- MgO in Fm-3m, #225, Hg<sub>Mg</sub> defect, charge +2, spin 1, about Oh symmetry, nucleus: Hg with 6 O at 2.15 to 2.16 Å, part of the defect and with the most spin: r2SCAN on HSE06 geometries (remark: the isotropic part lacks core polarization) isotropic ¹⁹⁹Hg hyperfine coupling a -1156 MHz, axial ¹⁹⁹Hg hyperfine coupling b (A∥ = a + 2b) 0.00 MHz